Calculated properties

nickel beryllium phosphide NiBeP (space group F4̄3m); phonons alone in r2SCAN, at 300 K; mean free path of electrons at 300 K in r2SCAN: 4.8 nm
intermetallic Co₂Sn₅ (space group C2/c); phonons alone in r2SCAN, at 300 K; mean free path of electrons at 300 K in r2SCAN: 4.5 nm
iron diboride (space group Pmmn); phonons alone in r2SCAN, at 300 K; mean free path of electrons at 300 K in r2SCAN: 7.2 nm
titanium vanadium carbide Ti₂V₃C₅ (space group R3̄m); phonons alone in r2SCAN, at 300 K; mean free path of electrons at 300 K in r2SCAN: 2.1 nm
strontium disilicide (space group P6₃/mmc); phonons alone in r2SCAN, at 300 K; mean free path of electrons at 300 K in r2SCAN: 9.2 nm
YNi4P2 (space group P42/mnm); phonons alone in r2SCAN, at 300 K; mean free path of electrons at 300 K in r2SCAN: 3.8 nm
ruthenium osmium silicide Ru₃OsSi₄ (space group Im3̄m); phonons alone in r2SCAN, at 300 K; mean free path of electrons at 300 K in r2SCAN: 40.2 nm
HfNb5Mo6 (space group P4/mmm); phonons alone in r2SCAN, at 300 K; mean free path of electrons at 300 K in r2SCAN: 6.1 nm
Hf6MoZn5 (space group Cmmm); phonons alone in r2SCAN, at 300 K; mean free path of electrons at 300 K in r2SCAN: 3.7 nm
Ti₄B₂C₂O (space group P6₃/mmc); phonons alone in r2SCAN, at 300 K; mean free path of electrons at 300 K in r2SCAN: 11.3 nm
lithium aluminum silicide Li₆Al₂Si (space group P3̄m1); phonons alone in r2SCAN, at 300 K; mean free path of electrons at 300 K in r2SCAN: 10.1 nm
MgTi₄GeN₄ (space group P6₃/mmc); phonons alone in r2SCAN, at 300 K; mean free path of electrons at 300 K in r2SCAN: 2.2 nm
Ti₂B₂C (space group R3̄m); phonons alone in r2SCAN, at 300 K; mean free path of electrons at 300 K in r2SCAN: 39.8 nm
ScTi2W2MoC6 (space group R3m); phonons alone in r2SCAN, at 300 K; mean free path of electrons at 300 K in r2SCAN: 4.1 nm
intermetallic CaNi₂Cu₂Al (space group Cmmm); phonons alone in r2SCAN, at 300 K; mean free path of electrons at 300 K in r2SCAN: 12.2 nm
Ca2ReC2 (space group Pnma); phonons alone in r2SCAN, at 300 K; mean free path of electrons at 300 K in r2SCAN: 12.1 nm
holmium beryllium boride HoBeB₄ (space group Cmmm); phonons alone in r2SCAN, at 300 K; mean free path of electrons at 300 K in r2SCAN: 18.0 nm
Bi₃Po₂Te₂ (space group R3̄m); phonons alone in r2SCAN, at 300 K; mean free path of electrons at 300 K in r2SCAN: 3.3 nm
Li₄Si₂H (space group C2/m); phonons alone in r2SCAN, at 300 K; mean free path of electrons at 300 K in r2SCAN: 22.0 nm
CaCu2Si2 (space group I4/mmm); phonons alone in r2SCAN, at 300 K; mean free path of electrons at 300 K in r2SCAN: 14.8 nm
intermetallic ErHg₃ (space group P6₃/mmc); phonons alone in r2SCAN, at 300 K; mean free path of electrons at 300 K in r2SCAN: 5.7 nm
C15 CaAl₂; phonons alone in r2SCAN, at 300 K; mean free path of electrons at 300 K in r2SCAN: 12.0 nm
titanium cadmium carbide Ti₅Cd₄C₃ (space group R3̄m); phonons alone in r2SCAN, at 300 K; mean free path of electrons at 300 K in r2SCAN: 10.3 nm
scandium oxide Sc₄O₅ (space group I4/m); phonons alone in r2SCAN, at 300 K; mean free path of electrons at 300 K in r2SCAN: 5.1 nm
Hf3TlC2 (space group P63/mmc); phonons alone in r2SCAN, at 300 K; mean free path of electrons at 300 K in r2SCAN: 13.0 nm
ScGa2 (space group Cmcm); phonons alone in r2SCAN, at 300 K; mean free path of electrons at 300 K in r2SCAN: 6.2 nm
intermetallic SmPd₅Ag₂ (space group I4/mmm); phonons alone in r2SCAN, at 300 K; mean free path of electrons at 300 K in r2SCAN: 27.0 nm
CsK8Br (space group P3m1); phonons alone in r2SCAN, at 300 K (remark: relaxed again to a volume 8% larger than its try's); mean free path of electrons at 300 K in r2SCAN: 39.8 nm
intermetallic Tm₂Re₃Os (space group P6₃/mmc); phonons alone in r2SCAN, at 300 K; mean free path of electrons at 300 K in r2SCAN: 2.4 nm
copper rhodium telluride CuRhTe₂ (space group P3̄m1); phonons alone in r2SCAN, at 300 K; mean free path of electrons at 300 K in r2SCAN: 6.5 nm
magnesium zirconium nitride MgZr₃N₄ (space group P6₃/mmc); phonons alone in r2SCAN, at 300 K; mean free path of electrons at 300 K in r2SCAN: 10.5 nm
Ti6ReN4 (space group I4/mmm); phonons alone in r2SCAN, at 300 K; mean free path of electrons at 300 K in r2SCAN: 4.8 nm